Computed values

Q: What does r2SCAN meta-GGA give for orthorhombic Al$_{5}$As$_{3}$Se$_{3}$ [Pmm2] (at 1 GPa)?
A: The m$_{h}$* (harmonic average over directions) is 0.947 m0.

Task: estimate the DFT (PBEsol) result for InSiGe2C3N [Pm] (on the lattice of GaSiGe2C3N).
Answer: m$_{h}$* (harmonic average over directions) 0.585 m0